Computed values

r2SCAN+rVV10 predicts that β-Si3N4(0001) with 6.0 NH2 and 6.0 NH per nm², after adsorbing 5.3 HCl per nm² (1.50 nm² cell) (remark: from a provisional projection) has a mean H-N ICOHP (added H bonded to 1 N) of -8.31 eV and a mean H-N bond order ICOBI (added H bonded to 1 N) of 0.77.

r2SCAN+rVV10 gives the previously adsorbate-free (10-10) face of GaN loaded with 6.1 HF per square nanometer (A = 0.99 nm² per surface cell) (remark: from a provisional projection) a mean H-N ICOHP (added H bonded to 1 N) of -8.72 eV and a mean H-N bond order ICOBI (added H bonded to 1 N) of 0.83.

r2SCAN+rVV10 predicts that aminated monoclinic HfO2(001), with 3.8 bridging NH2 and 3.8 bridging OH per nm², after adsorbing 1.9 HF per nm² (1.05 nm² cell) (remark: a rebuilt layer, which a real surface needn't reach; from a provisional projection; the starting surface has a lower form) has a mean H-N ICOHP (added H bonded to 1 N) of -8.95 eV and a mean H-N bond order ICOBI (added H bonded to 1 N) of 0.84.

r2SCAN+rVV10 predicts that AlN(10-10), with one OH on each top Al and one H on each top N, after adsorbing 1.1 HF per nm² (A = 0.93 nm² per surface cell) (remark: a rebuilt layer, which a real surface needn't reach; from a provisional projection; the starting surface has a lower form) has a mean H-N ICOHP (added H bonded to 1 N) of -8.78 eV and a mean H-N bond order ICOBI (added H bonded to 1 N) of 0.90.

r2SCAN+rVV10 predicts that initially bare TiN(100), after adsorbing 16.8 H per nm² (0.71 nm² cell) (remark: a rebuilt layer, which a real surface needn't reach; from a provisional projection) has a mean H-N ICOHP (added H bonded to 1 N) of -8.86 eV and a mean H-N bond order ICOBI (added H bonded to 1 N) of 0.84.